DFT results

| formula | symmetry | theory | reciprocal of the direction-averaged inverse hole effective mass [mₑ] |
|---|---|---|---|
| AlIn3SbP3 | R3m, No. 160 | PBE+D3 | 0.127 |